Computed values

crystal & symmetry & case & method & result \\
\hline
tetragonal Cs$_2$SeCl$_4$Br$_2$ & I4/mmm & -1.5% equibiaxial strain in (001) & DSH & computed band gap 3.89 eV \\
orthorhombic AgCs$_3$F$_4$ & Immm & - & DFT (LDA) & electron effective mass 0.81 m_e \\